Computed values

crystal & space group & case & theory & remark & result \\
\hline
YCoFeSi$_{2}$ & I$\bar{4}$m2, No. 119 & - & LAK & - & density of states within about 0.4 eV of the Fermi energy 0.490 states/eV per atom \\
1T-tantalum(IV) selenide & - & - & MS2 & doubtful: it includes the strain energy of another functional's geometry & ΔE$_{f}$ -0.79 eV per atom \\
Cu$_{5}$Pt$_{5}$InPb & Pmmm, No. 47 & (1,1) superlattice & MACE-MPA-0 (machine-learned potential) & - & ΔE$_{f}$ -0.15 eV per atom \\
Sc4Zn2SeS & Amm2 & 1 + 1 superlattice & GGA-PBEsol & - & density of states within about 0.4 eV of the Fermi energy 0.642 states/eV per atom \\
TiNb$_{2}$ & Cmcm, No. 63 & - & BEEF-vdW & - & density of states within about 0.4 eV of the Fermi energy 1.510 states/eV per atom \\
SrPt$_{3}$B & P4mm, No. 99 & - & GGA-PBEsol & - & volume 16.2 Å3/atom \\
CdHgS2 & R3m & - & HSE06@PBE & - & theoretical E$_{g}$ 1.04 eV \\
Sc$_{4}$Te$_{2}$SeS & R3m, No. 160 & (1,1) superlattice & PET-OMAD-S (machine-learned potential) & - & B$_{0}$ 80 GPa \\